Computed values

Q: What does r²SCAN give for Rb₃CrO₈ in #121?
A: The magnetization M is 0.1 μ_B/atom.

Task: estimate the PBEsol+SOC result for Ag₂CuF₄ in #64 (+1% (001) biaxial strain).
Answer: magnetization M 0.1 μ_B/atom

Task: estimate the GGA-PBEsol result for Fe₅Pt₂PdNi₂ in #123 (-2.4% (100) biaxial strain).
Answer: magnetization M 1.6 μ_B/atom

Task: estimate the LDA result for VFe in #74.
Answer: magnetization M 0.0 μ_B/atom
Measurements on VFe (CuZn type, Pm-3m) find a saturation moment per atom of 0.49 μB (0 K, ordered state).

Q: What does PBEsol+SOC give for Co₂NiGe₃ in #123?
A: The magnetization M is 0.2 μ_B/atom.

Task: estimate the OFR2 result for titanium nitride (TiN) in #187 (keeping the MoN lattice).
Answer: magnetization M 0.4 μ_B/atom

Q: What does r²SCAN give for Co₂Pt in #12 (up-down-up-down spin configuration)?
A: The magnetization M is 0.0 μ_B/atom.

Q: What does TM give for CuAlF₅ in #71?
A: The magnetization M is 0.1 μ_B/atom.

Task: estimate the MS0 result for Hf₄Ru₃Co in #47 (-0.5% (001) biaxial strain).
Answer: magnetization M 0.2 μ_B/atom

Task: estimate the GGA-PBEsol result for AuCo5Sn6 in P-3m1.
Answer: magnetization M 0.2 μ_B/atom

Task: estimate the PBEsol+U result for GdAgOSe in #129.
Answer: magnetization M 1.8 μ_B/atom

Q: What does mBEEF give for Pb2CoVO6 in Fm-3m (on the lattice of Pb2CoNbO6) (remark: doubtful: the cells may be in different spin or electronic states, so their differences needn't come from the stated change)?
A: The magnetization M is 0.4 μ_B/atom.